Calculated properties

compound	symmetry	system	functional	remark	result
hexagonal CSi	P63mc, no. 186	recoil event initiated on the silicon sublattice, 4H polytype, single trajectory of a 42.8 eV PKA on one of the inequivalent sites, coordinated by 4 C, 192-atom supercell at 0 K, recoil direction about 3° from [000-1] and 68° from the direction to a bonded neighbor, impact parameter 0.2 Å with the C atom 3.1 Å ahead	r²SCAN molecular dynamics	-	PE at 413.72 fs, referenced to the perfect lattice 14.17 eV
Si0.5Ge0.5(100), with OH on each dimer's Si and H on its Ge, on alternate sides of the row	-	etch step (*Ge)2(*GeH)Si(OH) + HBr(g) → (*Ge)(*GeH)SiBr(OH) + *GeH (HBr breaking the Si-Ge back bond), at the Si that starts bonded to O at 1.66, Ge at 2.39, Ge at 2.39 and Ge at 2.46 Å, whose 2.39 Å bond breaks, 1.22 nm² cell	r²SCAN+rVV10	this method missed its lab check on barriers; one random arrangement of the alloy	activation energy from the adsorbed state 0.75 eV; ETS (relative to separated reactants) 0.27 eV; back-reaction barrier 0.53 eV; effective activation energy Ea,eff (greatest rise from any state to any later state) 0.75 eV
gas-phase dissociation Ni(allyl)(hfac) → Ni(hfac) + allyl	-	hfac: hexafluoroacetylacetonato	r²SCAN-D4//ωB97X-D3(BJ)	not checked against measurements	energy required to break the bond at T = 0 K 2.88 eV
surface reaction Hf(NH)Cl(ads) + H(ads) → Hf(NH)(ads) + HCl(ads) on Hf/N-terminated HfN(100)	-	-	r²SCAN+rVV10//rev-vdW-DF2	the same calculation in rev-vdW-DF2 missed its lab check; freeing the products takes more than this barrier; the path's real top is probably higher; only an estimate, as no saddle converged; a reactant or product has no intact minimum	energy barrier measured from the isolated adsorbed reactants 3.28 eV
amorphous phase of In-Ga-Zn-O with 1:1:2 cation stoichiometry	-	O atom (bonded to 1 Ga and 3 Zn; 3.50 Å from the defect) at an O vacancy holding one H (charge +1; as H on metal; the missing O was bonded to 2 Ga and 1 Zn; nearest metals Ga at 1.7 Å, Zn at 2.1 Å, Ga at 2.4 Å, Zn at 3.5 Å and Zn at 3.6 Å)	LAK on r²SCAN geometries	such values missed their lab check; a learned potential made the glass	nuclear quadrupole coupling constant C_Q of ¹⁷O -3.28 MHz
amorphous phase of In-Ga-Zn-O with 2:1:3 cation stoichiometry	-	Zn atom (bonded to 4 O at 1.92 to 2.04 Å), defect-free quenched configuration #7	LAK on r²SCAN geometries	such values missed their lab check; a learned potential made the glass	⁶⁷Zn NMR quadrupolar coupling parameter C_Q 19.8 MHz
Si–N scission of a water-solvated silicon nitride cluster (SiF3-NHSiF3) by HF in combination with the H3O⁺ cation	-	3 extra explicit H2O, [preassociated etchant] = 1 M, associative mechanism	ωB97M-V/SMD//B3LYP-D4	this method missed its lab check; a structure keeps a stray imaginary mode	electronic energy of the product complex relative to the isolated reactants -120.9 kJ/mol
the reactant complex of the gas-phase ligand exchange Ti(CH3)Cl3 + SiH3N(CH3)2 → Ti(N(CH3)2)Cl3 + SiH3CH3	-	singlet	PW6B95-D3(BJ)//ωB97X-D3(BJ)	not checked against measurements	enthalpy relative to the separated reactants at 298 K -37.7 kJ/mol
dissociation of adsorbed CH3CH(CH3)OH into CH3C(CH3)OH* and H* on Ru(0001) carrying 0.6 p-cymene per nm²	-	1.59 nm² cell, cymene: p-cymene	rev-vdW-DF2	-	TS C···H distance (bond cleavage) 1.46 Å; ν_imag of the transition state (magnitude, slab frozen) 815 cm-1; net atomic Bader charges summed over the adsorbate in the transition state -0.11 e; change in forward activation energy on including zero-point energy -0.17 eV
HfC	Fm-3m	Ta migration by the vacancy mechanism, on Hf's site, paired with a vacancy of Hf	r2SCAN	this method missed its lab check	activation energy for diffusion with a frozen-in vacancy concentration 6.25 eV
gaseous AlH(OH2)	-	name: aquahydridoaluminium	binary-encounter-Bethe (BEB) theory on G0W0 levels//ωB97X-D3(BJ)	this method missed its lab check; a structure keeps a stray imaginary mode	maximum of the total ionization cross section σ_ion(E) for electron collisions 7.68 Å²
cubic O3Y2	-	Ge replacing Y (GeY), charge 0, spin 1/2, on the Y site with 6 O at a mean 2.28 Å, about C3 symmetry, nucleus: Y with 6 O at 2.18 to 2.36 Å, 4.22 Å from the atom with the most spin, mean of 3 alike	DD-PBE0 on HSE06 geometries	this charge is never the stable one; the isotropic part lacks core polarization	⁸⁹Y isotropic hyperfine coupling constant -0.33 MHz; Y-89 axial HFCC b (A∥ = a_iso + 2b) -0.09 MHz
Mo(CO)6 on N(CH3)2-precovered (3.6 nm⁻²) Si-terminated tetragonal MoSi2(112)	-	supercell area of 1.65 nm²	r²SCAN+rVV10//rev-vdW-DF2	the same calculation in rev-vdW-DF2 missed its lab check on clean surfaces	ΔE_ads (negative for stable adsorption) -0.48 eV
amorphous phase of In-Ga-Zn-O with 3:1:1 cation stoichiometry	-	In atom (bonded to 5 O; 2.91 Å from the defect) at interstitial H (charge +1; as a hydroxyl; nearest metals In at 2.6 Å, Ga at 2.7 Å, In at 2.7 Å, In at 2.9 Å and In at 3.0 Å)	LAK on r²SCAN geometries	such values missed their lab check, which had only other elements; a learned potential made the glass	nuclear quadrupole interaction constant C_Q(¹¹⁵In) -188 MHz
2H-AlN	-	Mg replacing Al next to the Al vacancy (MgAl–VAl), total magnetization (μB): 2 for q = -2, 1 for q = -3	HISS	the pair isn't bound at some charges	generalised configuration coordinate offset ΔQ between the -2 and -3 charge states 1.26 amu^½ Å; maximum atomic displacement between charge states -2 and -3 0.14 Å
aqueous oxidation of the Ge-Ge bond of Ge(OGeH3)3-GeH3 (a cluster model of germanium under its native oxide) by H2O2	-	reactants plus 3 explicit H2O, etchant conc. 1 M, multistep oxidative route	r²SCAN-D4/SMD//B3LYP-D4	this method missed its lab check; ωB97M-V's barriers for Ge and SiGe are far above those from measured etch rates	Δ‡G at 25 °C (greatest increase from the reactants or any preceding local minimum) 73.2 kJ/mol; log₁₀(k_TST/s⁻¹) per bond (25 °C, [etchant] = 1 M) 0.0
amorphous phase of In-Ga-Zn-O with 2:1:2 cation stoichiometry	-	In atom (bonded to 6 O; 3.21 Å from the defect) at an O vacancy holding two H (charge +2; as one H on metal and a hydroxyl; the missing O was bonded to 2 In and 1 Zn; nearest metals In at 1.8 Å, Zn at 2.5 Å, Zn at 2.7 Å, In at 2.8 Å and Zn at 3.2 Å)	HSE06 on r²SCAN geometries	such values missed their lab check, which had only other elements; a learned potential made the glass; the structure isn't a minimum in HSE06; includes a lasting rearrangement of the glass; the sign means little, as η is near 1	nuclear quadrupole interaction constant C_Q(¹¹⁵In) -131 MHz
amorphous InGaZnO4 (cooled at 3 K/ps)	-	O atom (bonded to 1 In and 2 Ga at 1.82 to 2.13 Å), defect-free, quenched sample 6	r²SCAN with semicore states	such values missed their lab check; a learned potential made the glass	nuclear quadrupole coupling constant C_Q of ¹⁷O 5.98 MHz
a-SiO_x with x = 1.5 (simulation cell: Si44O66)	-	reaction Si-Si + HCl → Si-Cl + H-Si of one molecule with one Si-Si bond, local geometry of one site picked for a low-lying saddle point: 2.3 Å bond from the attacked Si (bound to 2 O, 2 Si) to the leaving Si (bound to 3 O, 1 Si, angles to the bond 107°, 108° and 116°)	r²SCAN+rVV10	the glass is a bond-switching model; other bonds change too	zero-point energy correction to the transition-state energy relative to the free gas and the empty glass 0.00 eV
amorphous SiO2 with 4.1 OH per nm²	-	band of the C-C stretch of CH bonded to two C and Hf (the lower in wavenumber of 2 such; one mode per cell) at the reacting site before the step O-H* + O-Hf(C5H5)(NMe2)2* → (O)2Hf(C5H5)(NMe2)* + HNMe2 (earlier: HfCp(NMe2)3 binds at O-H and loses NMe2 as HNMe2), 1.5 nm² cell	PBEsol	not checked against measurements; one small patch, and a learned potential made the glass; rough, from few k-points	in-plane infrared intensity Ix + Iy per cell 0.1 km/mol
a single Bi adatom on Ta(110)	-	-	r²SCAN+rVV10	this method missed its lab check on barriers	Ea for hopping along the fast-diffusion direction 0.369 eV
Ru grain boundary diffusion along the Σ9 (221)[1-10] symmetric tilt boundary in fcc Rh	-	-	RPBE	the same calculation in r2SCAN missed its lab check	Em of the substitutional Ru–Rh vacancy pair along [1-10] 0.95 eV; Em of the substitutional Ru–Rh vacancy pair along [11-4] 0.96 eV; migration energy of the Ru interstitial or interstitialcy along [1-10] 0.91 eV; migration energy of the Ru interstitial or interstitialcy along [11-4] 1.25 eV
hydrogen-terminated silicon (100)-(2×1) with one hydrogen atom at each end of every dimer	-	band of the bend of CH bonded to two C and Hf (mixed with the C-C stretch of CH bonded to two C and Hf; the 2nd highest in wavenumber of 6 such; 3 modes per cell) at the reacting site after the step Si-H* + Hf(MeCp)2Me(OMe) → Si-Hf(MeCp)2(OMe)* + CH4, 1.2 nm² surface cell	PBEsol	not checked against measurements; the product may have lower forms; rough, from few k-points	in-plane infrared intensity Ix + Iy per cell 7.8 km/mol
ferroelectric Pca2_1 Hf0.5Zr0.5O2(001) film sandwiched between Ag(110) electrodes under short-circuit conditions	-	8-cation-plane ordered-alloy film, fcc Ag electrodes strained to the film's in-plane lattice, abrupt monodomain model, P referenced to cubic fluorite, interface at the head of P	r²SCAN+rVV10	not checked against measurements; the electrode is strained by up to 6.8%; an electrode reconstructed	number of contacts from film Hf to electrode Ag, normalized by interface area 12.6 per nm²; minimum distance between Hf in the film and Ag in the electrode 2.93 Å; mean separation of film Hf and electrode Ag atoms in contact across the interface 3.39 Å